1. monoclinic ZrTi₂PdNi₃P₄ (Pm), (001) biaxial strain, ε∥ = +3%, ε⊥ = 0: PBEsol mean density of states in a window of roughly ±0.4 eV centred on EF 0.480 states/eV per atom, strain-induced change in total energy 26.95 meV atom⁻¹, ⟨σ∥⟩ (tension positive) 9.829 GPa
2. tetragonal BiOBr (P4/nmm), -4.5% biaxial strain in the (001) plane: evGW0@r²SCAN calculated minimum direct band gap 4.877 eV, median photon energy hν for optical transitions 7.741 eV [observed: unstrained BiOBr (P4/nmm): smallest direct gap = 3.0 eV (293 K, optical absorption)]
3. RbCaLuF6 (P-6): TM electron effective mass m* 0.53 m0
4. tetragonal BeS (P4₂/mnm): HSE06 calculated minimum direct band gap 4.944 eV
5. rhombohedral TiV₂C₂ (R-3m): PBEsol V/N 10 A^3/atom
6. InAlAsSb (Pmc21): r2SCAN polycrystalline transverse sound velocity 2.493 km/s, θD from the mean sound velocity 270.0 K
7. orthorhombic MgGa₂O₄ (Pnma), shear strain of +3.38% between the [100] and [010] directions: PBEsol electron effective mass m* 0.26 m0
8. tetragonal Sr₂Ca₂AsBiO (I4mm), (110) in-plane biaxial strain of -3%: PBEsol (remark: doubtful) Im(ñ) at 589 nm 0.785
9. monoclinic NbW₂S₃Te₃ (Cm), (100) in-plane biaxial strain of +2.4%: r²SCAN+D3(BJ) d_max from S to its first coordination shell 2.466 angstrom, relative change in the (100) interplanar spacing -2.346 %
10. rhombohedral HfZr₂Ti₂O₁₀ (R3m), 15 GPa: HSE06 calculated VBM–CBM gap 3.4 eV
11. hexagonal Ni₃AuSn₂ (P6₃/mmc): MACE-MPA-0 (machine-learned potential) polycrystalline transverse sound velocity 2.202 km/s, θD from the mean sound velocity 285.3 K
12. monoclinic HfWSe₄ (P2/m): vdW-DF-cx (remark: doubtful: it includes the strain energy of another functional's geometry) formation energy from the elements -0.8 eV atom⁻¹
13. In4Ga3AlAs8 (P-4m2), on the lattice of In4Ga3AlSb8: r2SCAN (remark: doubtful) Im(ñ) at 589 nm 1.906, refractive index n (λ = 193 nm) 0.876
14. orthorhombic TaZr₂SiGe (Pmc2₁): PET-MAD-S 1.6 (machine-learned potential) GH 93.62 GPa, Hill-averaged Young's modulus 226.9 GPa, ν_VRH 0.212, longitudinal sound velocity vl (polycrystalline) 5.467 km/s, polycrystalline transverse sound velocity 3.305 km/s, θD from the mean sound velocity 415.2 K
15. triclinic BaBiSe₃ (P-1): MACE-MPA-0 (machine-learned potential) formation energy from the elements -0.9 eV atom⁻¹
16. α-Mg2V2O7 (P21/c), -1% uniaxial strain along [010]: r²SCAN+D3(BJ)-ATM strain-induced change in total energy 0.524 meV atom⁻¹, applied uniaxial stress (σ > 0 for tension) -1.437 GPa
17. monoclinic Hg₃PI₃ (Pm), lattice fixed to that of Hg₃AsI₃: mBJ directional harmonic mean hole mass ⟨1/mh*⟩⁻¹ 0.510 m0
18. trigonal In₇GaN₅As₃ (P3m1): SOGGA formation energy from the elements 0.1 eV atom⁻¹
19. tetragonal Ba₅As₂OTe (P4/mmm), lattice fixed to that of Ba₅Sb₂OTe: PBEsol calculated VBM–CBM gap 0.5 eV
20. rhombohedral Pd₃GeSe₅ (R3): r²SCAN-L formation energy from the elements -0.2 eV atom⁻¹
21. tetragonal Fe₇GaN₂ (P4/mmm): PBEsol net spin moment 1.0 μ_B/atom
22. cubic Ca₃ZnO (Pm-3m), (110) in-plane biaxial strain of -2%: r2SCAN mean density of states in a window of roughly ±0.2 eV centred on EF 0.571 states/eV per atom, strain-induced change in total energy 6.337 meV atom⁻¹, ⟨σ∥⟩ (tension positive) -2.371 GPa
23. trigonal InGa₇Se₇S (P3m1): PBEsol+D3 directional harmonic mean hole mass ⟨1/mh*⟩⁻¹ 0.255 m0
24. In4AlP4As (R3m), -1% biaxial strain in the (11-20) plane: PET-OMAD-S+D3(BJ) (machine-learned potential) strain-induced change in total energy 1.874 meV atom⁻¹, ⟨σ∥⟩ (tension positive) -1.275 GPa